Computed values

In$_{4}$Zr$_{5}$Hf (P4/mmm, tetragonal) by r2SCAN => plasma energy ħω_p 4.10 eV, root mean square (RMS) electron velocity on the Fermi surface 4.61 ×10⁵ m/s, ρλ 14.3 ×10⁻¹⁶ Ω m², minimum plasma energy ħω_p 2.42 eV, ω$_{p}$,max 4.72 eV, electrical resistivity times electron mean free path (ρ·λ) for transport along the best axis 10.9 ×10⁻¹⁶ Ω m²
GaCe (Cmcm, orthorhombic) by r2SCAN => plasma energy ħω_p 2.44 eV, root mean square (RMS) electron velocity on the Fermi surface 2.44 ×10⁵ m/s, ρλ 22.7 ×10⁻¹⁶ Ω m², minimum plasma energy ħω_p 2.05 eV, ω$_{p}$,max 3.02 eV, electrical resistivity times electron mean free path (ρ·λ) for transport along the best axis 14.6 ×10⁻¹⁶ Ω m²
Cu$_{9}$Mg$_{2}$Pr (P6$_{3}$/mmc, hexagonal) by r2SCAN => plasma energy ħω_p 3.90 eV, root mean square (RMS) electron velocity on the Fermi surface 4.53 ×10⁵ m/s, ρλ 16.0 ×10⁻¹⁶ Ω m², minimum plasma energy ħω_p 3.28 eV, ω$_{p}$,max 4.91 eV, electrical resistivity times electron mean free path (ρ·λ) for transport along the best axis 10.5 ×10⁻¹⁶ Ω m²
Zr3PtGa3 (C2/m) by r2SCAN => plasma energy ħω_p 2.73 eV, root mean square (RMS) electron velocity on the Fermi surface 3.34 ×10⁵ m/s, ρλ 23.6 ×10⁻¹⁶ Ω m², minimum plasma energy ħω_p 2.22 eV, ω$_{p}$,max 3.04 eV, electrical resistivity times electron mean free path (ρ·λ) for transport along the best axis 19.9 ×10⁻¹⁶ Ω m²